First-principles data

transition-state theory on r²SCAN+rVV10 predicts that the reaction [C5H14NSi]* + Ru(EtCp)2 → EtCp* + [C5H14NSi]Ru(EtCp)* (Ru(EtCp)2 = bis(ethylcyclopentadienyl)ruthenium) at a full inhibitor layer of (dimethylamino)trimethylsilane (bound by SiMe3(NMe2) → SiC5H14N* + ½ H2; 2.0 per nm²) on bare Co(0001) slab (supercell area 1.47 nm², p_gas = 10 Pa) (remark: not checked against measurements; a structure isn't fully relaxed; from a constrained structure, not a true saddle; with estimated vibrations) has a log10 of the prefactor of the reaction from the adsorbed state in s⁻¹ (250 °C) of 13.1 and a log10 of the rate constant of the reaction from the adsorbed state in s⁻¹ (250 °C) of -16.5. DFT (r2SCAN) gives an O atom (bonded to 2 In, 1 Ga and 1 Zn at 2.02 to 2.20 Å) in a-In–Ga–Zn–O with cation ratio In:Ga:Zn = 2:2:1 (defect-free, melt-quenched sample 7) (remark: such values missed their lab check; a learned potential made the glass) a quadrupole coupling C_Q of ¹⁷O of 2.89 MHz and a field-gradient asymmetry η of 0.84. LC-ωPBE-D3(BJ)/SMD//B3LYP-D4 predicts that Si–O bond cleavage in the silicon oxynitride cluster model Si(NHSiH3)(OSiH3)(OH)-OSiH3 by HF in aqueous solution (plus 3 explicit H2O, etchant conc. 1 M, proceeding associatively) (remark: this method missed its lab check; in ωB97M-V/SMD it lies below a neighboring minimum, so is no barrier from that side) has a Gibbs energy of the second transition state relative to the separated reactants (H transfer, 25 °C) of 42.9 kJ/mol and a Gibbs energy of the third transition state relative to the separated reactants (Si-O breaks, 25 °C) of 48.3 kJ/mol. DFT (r2SCAN) gives P on an Al site at the Σ9 (221)[1-10] symmetric tilt grain boundary of CsCl-structured RuAl (1 solute atom per 0.80 nm²) (remark: not checked against measurements) a Rice-Wang change in the work of separation per solute atom (negative if embrittling) (solute at its most stable site on either fracture surface) of -0.31 eV, a change in the work of separation per area (solute at its most stable site on either fracture surface) of -0.06 J/m² and a free-surface segregation energy from a substitutional site in bulk RuAl (negative if bound) (solute at its most stable site on either fracture surface) of -0.94 eV. ωB97X-D3(BJ) gives gaseous Cr(PF3)2⁺ (sextet, cation of: bis(trifluorophosphine)chromium) a zero-point energy of 0.568 eV. PBEsol ΔSCF on r²SCAN+rVV10 geometries gives a surface O atom (bonded to Si, and to B of the adsorbate; 0.3 Å below the adsorbate-free surface's top heavy atom) beside the adsorbed product of the step O-H* + BCl3 → O-BCl2* + HCl on (101)-oriented α-cristobalite SiO2 with a single-silanol surface concentration of 4.9 × 10¹⁴ cm⁻² (coverage = 0.61/nm2) (remark: its lab check passed, but had no case like this; the product may have lower forms) a core-level O 1s binding energy (from the vacuum level of the adsorbate-free surface, calibrated to one measured line) of 538.64 eV and a core-level O 1s binding-energy shift (relative to the substrate's own line) of 0.70 eV. rev-vdW-DF2 predicts that HCHO/Ru(10-15) (remark: this method missed its lab check on binding energies) has a harmonic free energy of adsorption at 10 Pa (200 °C) of -0.58 eV, a harmonic free energy of adsorption at 10 Pa (300 °C) of -0.34 eV and a harmonic free energy of adsorption at 10 Pa (400 °C) of -0.09 eV. ωB97M-V/SMD//B3LYP-D4 gives the aqueous oxidation of the Si-Si bond of SiH-Si at a corner of a ten-atom cage cut from silicon and capped with H, as on a (111) face (a cluster model of silicon) by peracetic acid (3 further explicit waters, etchant at 1 mol/L, one-step oxidation) (remark: this method missed its lab check; the change with temperature is unreliable) a Gibbs energy barrier at 80 °C (largest rise from the reactants or any minimum reached first) of 131.3 kJ/mol and a log10 of the Eyring rate per bond in s⁻¹ (80 °C, 1 mol/L of etchant) of -6.6. r²SCAN-D4//ωB97X-D3(BJ) predicts that the gas-phase ion-pair formation e⁻ + GaEtCl2 → GaCl2⁻ + C2H5⁺ + e⁻ (remark: not checked against measurements) has a thermochemical threshold energy at 0 K of 8.11 eV. PBE0-D3(BJ) predicts that the gas-phase reaction ZrBr4 + H2O → ZrBr3(OH) + HBr (remark: not checked against measurements) has a reaction enthalpy at 298 K of 19.1 kJ/mol and a reaction entropy at 298 K and 1 bar of 22 J/(mol K). scalar-relativistic r²SCAN predicts that an isolated system of one neutral tellurium atom and one neutral gold atom (Φ = V/VC, with VC the bare-nucleus Coulomb repulsion, lowest electronic state found) (remark: not checked against measurements) has a screening function (0.9 Å apart) of 0.00814, a screening function (1 Å apart) of 0.00574, a screening function (1.1 Å apart) of 0.00403, a screening function (1.2 Å apart) of 0.00282, a screening function (1.3 Å apart) of 0.00195 and a screening function (1.4 Å apart) of 0.00133. DFT (PBEsol) gives tetragonal (P42/nmc) HfO2 doped with 3.12 at.% C (cation basis) (no applied stress, one SQS realization with cell contents Hf31CO64) (remark: the same calculation in r2SCAN+rVV10 missed its lab check; the tetragonal cell is distorted, and is tetragonal only on average) an energy relative to the polar Pca21 phase of 49.4 meV per formula unit. DFT (r2SCAN) gives interstitial O at the coincidence interface of CoAl(110) with Si-terminated 3C-SiC(111) (one solute atom per 0.90 nm², matched at 8:11 surface cells, rotated by 12.4°, SiC strained by 3.1% and -3.3%) (remark: not checked against measurements; an idealized interface, with no sites tried inside the SiC; may not be fully relaxed; the host has moments that may be an artifact; the interface was relaxed in a higher electronic state) a free-surface segregation energy from an interstitial site in bulk CoAl (negative if bound) (solute on the CoAl fracture surface) of -3.45 eV. DFT (r2SCAN) gives interstitial Mo in diamond cubic Si (Fd-3m) (net spin 1 μB at charge +1 and 0 μB at charge 0) (remark: the carrier changes its orbital on the way; from an extrapolated curve; such barriers missed their lab check, and real ones can be far lower) a classical capture barrier from the configuration-coordinate curves (hole capture at charge 0) of 0.00 eV. r²SCAN+rVV10 predicts that atomic H adsorbed on the clean Cu2O(111) surface (adsorbate loading of 0.81 per nm²) (remark: distant slab atoms move, so it may depend on the cell's size; the surface is metastable, as it has a lower form) has a deformation energy of the surface of 0.24 eV, an interaction energy of the deformed adsorbate and surface of -2.62 eV, a nonlocal dispersion term of the adsorption energy of -0.03 eV, a zero-point energy change on adsorption of 0.18 eV and a highest harmonic wavenumber of the adsorbate of 1748 cm-1. harmonic transition-state theory on RPBE//rev-vdW-DF2 predicts that Si2H6* → 2 SiH3* on Cl-precovered Mo(110) (8.9 Cl/nm²) (1.12 nm² surface supercell) (remark: the layer rearranges into a higher form than its reference, and a lower one may exist; only an estimate, as no saddle converged) has a log10 of the backward rate constant in s⁻¹ (300 °C, per site at unit coverages) of 9.3 and a log10 of the reaction probability per collision from the gas (300 °C, if the layer doesn't block it) of -28.8.